According to HSE06, tetragonal Cs₂SnClBr₅ (I4mm) (cell parameters taken from Cs₂GeClBr₅) has a lowest optical phonon frequency at Γ (imaginary shown as negative) of 28.00 1/cm.
At the HSE06 level, tetragonal FeGa₂Te₄ (P4̄2m) (uniaxially strained by -1.2% along [001]) (remark: not the ground state) shows a calculated electronic band gap of 0.90 eV.
At the r2SCAN+rVV10 level, trigonal Pb₂SSe₂Te (P3m1) shows a formation energy of -0.16 eV/atom.
At the r2SCAN level, orthorhombic TaMoAs₂ (Imm2) shows an incompressibility of 192 GPa.
At the SevenNet-l3i5 (machine-learned potential) level, orthorhombic Ta₂NiIrPt₂Zn₂ (C222) shows a V/N of 15.0 Å^3/atom.
At the LDA level, tetragonal ScGa₂AlN₄ (I4̄) (remark: doubtful: it includes the strain energy of another functional's geometry) shows a formation energy of -1.19 eV/atom.
According to HSE06, LaAlF6 (Fm-3m) has a formation energy of -4.01 eV/atom.
According to PBEsol, orthorhombic Ba₃TaN₃ (Cmcm) has a V/N of 22.5 Å^3/atom.
According to PBEsol, D03 Fe₃Al (-1% equibiaxial strain in (001)) has a V/N of 11.3 Å^3/atom.
At the PBEsol level, CrNi5 (P4/mmm) shows a C13 of 194.1 GPa, a C33 of 337.7 GPa, a C44 of 154.6 GPa, a maximum spin magnetic moment on a single atom of 0.626 μB, a Hill-averaged Poisson ratio of 0.303 and an aggregate compressional wave velocity VP of 6.495 km/s.
According to HSE06, monoclinic BaCaPd (P2₁/m) has a Debye characteristic temperature from elastic data of 149.5 K.
At the PBEsol level, CaNbB4 (P6/mmm) shows a (ρλ)_ab of 10.97 10⁻¹⁶ Ω m², a ρλ along the c-axis of 18.65 10⁻¹⁶ Ω m², a Hill-averaged Poisson ratio of 0.132, an aggregate compressional wave velocity VP of 9.712 km/s, a S-wave velocity of the polycrystalline material of 6.325 km/s and a Debye characteristic temperature from elastic data of 950.4 K.